We ran HSE06 on r²SCAN geometries on an In atom (bonded to 6 O; 3.93 Å from the defect) at interstitial H (charge -1; as H on metal; nearest metals Ga at 1.8 Å, In at 2.0 Å, Ga at 2.9 Å, In at 2.9 Å and In at 3.0 Å) in amorphous InGaZnO4 (remark: such values missed their lab check, which had only other elements; a learned potential made the glass; usually not the lowest form at this charge) and found that its ¹¹⁵In quadrupolar coupling constant C_Q is 109 MHz.